Rh2CdAu3Zn6 (I4mm, No. 107) was studied in vdW-DF-C09 (remark: doubtful: it includes the strain energy of another functional's geometry), where its ΔH_mix relative to RhAu2Zn3 (P4/mmm) and RhCd2Zn3 (P4/mmm) equals -11.52 meV per atom.